Calculated properties

When a Ge dangling bond (backed by two Si and one Ge) near the interface of SiO2 on relaxed Si0.25Ge0.75(001) (1.4 Å into the Si0.25Ge0.75 from interface 1, total charge 0, reaction: Ge• + NH3 → Ge-NH2 + H) is calculated with LC-ωPBE (remark: one path at one site in one model; the bonds that change differ from those named; the released atom ends up bonded, not free; an end point may not be fully relaxed; the path dips below its start; not checked against measurements), the energy of the initial state relative to the neutral dangling bond alone and NH3 in the gas is 0.48 eV.